Computed values

With r2SCAN on HSE06 geometries, we obtain for Hf incorporated on the Si sublattice neighboring H in an interstitial position in alpha-quartz SiO2 [P3221, #154] (charge 0, spin 1/2, about C1 symmetry, nucleus: O with 2 Si at 1.61 Å, 2.46 Å from the atom with the most spin) (remark: this charge is never the stable one; in a test radical the isotropic part was over 25% off the all-electron value) an isotropic ¹⁷O hyperfine coupling a of -18.6 MHz and an axial ¹⁷O hyperfine coupling b (A∥ = a + 2b) of -3.18 MHz.
Calculations on N incorporated on the O sublattice in polar orthorhombic HfO2 [Pca21, #29] (charge 0, spin 1/2, on the O site with 3 Hf at a mean 2.10 Å, about C1 symmetry, nucleus: O with 3 Hf at 2.04 to 2.16 Å, 2.67 Å from the atom with the most spin) with PBEsol on HSE06 geometries (remark: the electron may be partly the host's own) yield an isotropic ¹⁷O hyperfine coupling a of -12.1 MHz, an axial ¹⁷O hyperfine coupling b (A∥ = a + 2b) of -9.51 MHz, a quadrupole coupling eQVzz/h of ¹⁷O of 1.62 MHz and a net spin on the atom (in its Voronoi cell) of 0.059 electrons.
With r2SCAN on HSE06 geometries, we obtain for an O self-interstitial neighboring an O self-interstitial in α-Al2O3 [R-3c, #167] (charge -1, spin 1/2, about C1 symmetry, nucleus: O with 3 Al at 1.80 to 1.86 Å, 2.19 Å from the atom with the most spin) (remark: this charge is never the stable one; in a test radical the isotropic part was over 25% off the all-electron value) an isotropic ¹⁷O hyperfine coupling a of -17.8 MHz and an axial ¹⁷O hyperfine coupling b (A∥ = a + 2b) of -11.5 MHz.